DFT results

MgPt5Ga (P4/mmm), neutral B interstitial, 28-atom cell | r2SCAN | largest atomic shift in the host crystal 0.148 Å
BaF6Sn (Fm-3m), neutral Cu interstitial, cell size N_atoms = 32 | r2SCAN | largest atomic shift in the host crystal 0.007 Å
CrO8SbSc2 (Cmmm), neutral Li interstitial, cell size N_atoms = 24 | r2SCAN | largest atomic shift in the host crystal 0.125 Å
PtRh3 (Pm-3m), neutral N interstitial, cell size N_atoms = 32 | r2SCAN | largest atomic shift in the host crystal 0.089 Å
MgPb3S5Sn (Cm), neutral Pb interstitial, cell size N_atoms = 30 | HSE06 | largest atomic shift in the host crystal 2.956 Å
Cd5S2Se4Zn (Cm), neutral S interstitial, cell size N_atoms = 36 | r2SCAN | largest atomic shift in the host crystal 1.256 Å
MoSi8TaW2 (C2/m), neutral C interstitial, cell size N_atoms = 36 | r2SCAN | largest atomic shift in the host crystal 0.243 Å
I6KRbSr2 (R3), neutral Ar interstitial, cell size N_atoms = 30 | PBEsol | largest atomic shift in the host crystal 0.327 Å
Hf2O8TiZr (P-42m), neutral Zr interstitial, cell size N_atoms = 24 | r2SCAN | largest atomic shift in the host crystal 2.508 Å
La3N3O4Si2 (I-4m2), neutral N interstitial, cell size N_atoms = 60 | r2SCAN | largest atomic shift in the host crystal 0.753 Å
antiperovskite AuORb3, neutral Ar interstitial, cell size N_atoms = 40 | r2SCAN | largest atomic shift in the host crystal 0.558 Å
La2Cr2C3 (C2/m), neutral N interstitial, 28-atom cell | r2SCAN | largest atomic shift in the host crystal 0.169 Å